Computed values

theta-Al2O3 (C2/m), Mg on Al's site next to Mg on Al's site, charge +1, spin 3/2, on the Al site with 4 O at a mean 1.77 Å and the Al site with 6 O at a mean 1.93 Å, about C1 symmetry, nucleus: O with 3 Al at 1.78 to 1.96 Å, 4.84 Å from the atom with the most spin / HSE06 hybrid DFT / isotropic ¹⁷O hyperfine coupling a: -14.9 MHz / axial ¹⁷O hyperfine coupling b (A∥ = a + 2b): -13.6 MHz / quadrupole coupling eQVzz/h of ¹⁷O: -1.26 MHz / field-gradient asymmetry η: 0.65 / net spin on the atom (in its Voronoi cell): 0.237 electrons / net s spin on the atom (in its PAW sphere): 0.007 electrons
monoclinic zirconia, vanadium at the Zr position, charge -1, spin 1, about C1 symmetry, nucleus: O with 2 Zr at 2.03 to 2.05 Å and 1 V at 2.05 Å, 2.05 Å from the atom with the most spin / PBEsol on HSE06 geometries / isotropic ¹⁷O hyperfine coupling a: 0.99 MHz / axial ¹⁷O hyperfine coupling b (A∥ = a + 2b): 1.05 MHz / net spin on the atom (in its Voronoi cell): 0.006 electrons
beta-Ga2O3 (C2/m), Cd on Ga's site, charge 0, spin 1/2, on the Ga site with 6 O at a mean 2.00 Å, about C1 symmetry, nucleus: O with 2 Ga at 1.80 to 1.81 Å and 1 Cd at 2.11 Å, 3.19 Å from the atom with the most spin / PBEsol on HSE06 geometries / isotropic ¹⁷O hyperfine coupling a: -4.74 MHz / axial ¹⁷O hyperfine coupling b (A∥ = a + 2b): -5.61 MHz / quadrupole coupling eQVzz/h of ¹⁷O: 6.49 MHz / net spin on the atom (in its Voronoi cell): 0.033 electrons
monoclinic hafnium oxide, $\mathrm{H_{i}}$–$\mathrm{Ca_{Hf}}$ center, charge 0, spin 1/2, about C1 symmetry, nucleus: O with 3 Hf at 2.10 to 2.15 Å and 1 O at 2.31 Å, 2.31 Å from the atom with the most spin / HSE06 hybrid DFT (remark: this charge is never the stable one) / isotropic ¹⁷O hyperfine coupling a: -53.0 MHz / axial ¹⁷O hyperfine coupling b (A∥ = a + 2b): -53.5 MHz / quadrupole coupling eQVzz/h of ¹⁷O: -5.08 MHz / field-gradient asymmetry η: 0.28 / net spin on the atom (in its Voronoi cell): 0.327 electrons / net s spin on the atom (in its PAW sphere): 0.009 electrons